Computed values

Formula	Symmetry	System	Theory	Remark	Result
AlPO4	P63mc	+2.4% biaxial strain in the (0001) plane	PBE	-	direction-averaged in-plane stress σip (positive for tension) 5.029 GPa
HfZrGe2O8	I-4m2, tetragonal	-	SevenNet-0 (machine-learned potential)	-	Hill shear modulus 79.58 GPa; isotropic Young's modulus in the Voigt–Reuss–Hill (VRH) scheme 209.9 GPa; c11 337.8 GPa; c12 82.70 GPa; c13 126.9 GPa; c33 403.3 GPa
YV4Ag3O12	C2/m, monoclinic	-	PBE+U	-	highest spin moment of any atom 1.010 μB
tetragonal yttrium dicarbide	-	+1% (100) biaxial strain	LDA	-	DOS within ~0.2 eV of EF 0.266 states/eV per atom; average Fermi velocity 9.248 10⁵ m/s
MgZnO2	P-6m2, hexagonal	-0.5% (10-10) biaxial strain	rigid-ion Morse (force field)	-	volume 11.0 A^3/atom
CdCuW2O8	P2, monoclinic	-	PBE	-	volume 12.3 A^3/atom
4H-silicon carbide	-	relaxed from P63mc polymorph 2	PBEsol	-	ΔE relative to R3m -0.37 meV per atom
Fe2Si3	P-4c2, tetragonal	-	PBEsol	doubtful: the gap is so narrow that the bands may be inverted	CBM effective mass 2.03 m₀
Li4CoF7	F-43m, cubic	-0.75% (001) biaxial strain	PBE	doubtful: the cells may differ in a second way, such as a distortion that only some of them made, so their differences needn't come from the stated change	DOS within ~0.4 eV of EF 0.308 states/eV per atom; spin polarization P close to the Fermi level -95.95 %; strain energy per atom -1.608 meV per atom; direction-averaged in-plane stress σip (positive for tension) -0.283 GPa
HfZr3Ti2N6	Cm, monoclinic	-0.5% (001) biaxial strain	PET-OMat-S (machine-learned potential)	-	volume 11.2 A^3/atom
MgZnSn2O6	R3, rhombohedral	-	PW91	-	hole effective mass (harmonic mean over directions) 2.029 m₀
VCrSi2	P21, monoclinic	-	PET-OMat-S (machine-learned potential)	-	volume 12.7 A^3/atom
Ni3Ag4	I4/mmm, tetragonal	-	LDA	-	DOS within ~0.2 eV of EF 0.909 states/eV per atom; spin polarization P close to the Fermi level -40.19 %; highest spin moment of any atom 0.514 μB
GaScN2	P-3m1, trigonal	-	PBEsol	-	ρ_calc 5.759 g/cc; average nearest-neighbor distance 2.167 Å; lattice parameter a 3.086 Å; unit-cell edge length c 14.97 Å
HfZrTa2Si4	Pm, monoclinic	-	LDA	-	ρ_calc 9.899 g/cc; average nearest-neighbor distance 2.510 Å; lattice parameter a 5.072 Å; unit-cell edge length b 3.722 Å; unit-cell edge length c 6.612 Å; lattice angle β of the conventional cell 90.16 °
RuCr2MoN4	Pmm2, orthorhombic	-	SevenNet-0 (machine-learned potential)	-	formation energy from the elements -0.14 eV atom⁻¹
Ge3Si	P-4m2, tetragonal	+2% strain applied along the [001] axis	PET-OMat-S (machine-learned potential)	-	volume 23.1 A^3/atom
TiNb2N3	Immm	-	MACE-MPA-0 (machine-learned potential)	-	volume 10.5 A^3/atom
PbCd2SSe2	P-3m1, trigonal	-	PBE	-	c33 90.92 GPa; c44 27.43 GPa; Voigt-Reuss-Hill Poisson ratio ν_VRH 0.316; polycrystalline P-wave velocity 3.608 km/s; vt (polycrystal) 1.871 km/s; elastic Debye temperature θD 214.4 K
monoclinic tungsten trioxide	P21/c, monoclinic	+3% (001) biaxial strain	PBE	-	maximum distance from O to its first-shell neighbors 2.111 Å; lattice strain perpendicular to the (001) planes -4.104 %
ZnCl2	-	sheet	PBE	-	electron affinity χ 3.42 eV
TiSiC2	P3m1, trigonal	-	PBE	-	CBM effective mass 0.74 m₀
Y2Sc2GaN5	Cm, monoclinic	-	PBEsol	-	volume 12.3 A^3/atom
GaAl2AsSb2	Imm2, orthorhombic	at 1.5 gigapascals	MACE-MPA-0 (machine-learned potential)	-	volume 27.0 A^3/atom